1. CHF3 adsorbed on Ir(111), with a quarter layer of O in fcc hollows (2×2), coverage 0.98 per nm², intact: r2SCAN+rVV10 shortest nonbonded distance from adsorbate F to surface Ir 2.79 Å, largest change in C-F bond length on adsorption 0.022 Å, largest change in C-H bond length on adsorption 0.000 Å